MACE-MPA-0 (machine-learned potential) predicts that GaIn2O6Sc (space group R3, No. 146) (remark: without LO-TO splitting) has a highest-frequency Γ mode without LO–TO splitting of 612 cm⁻¹.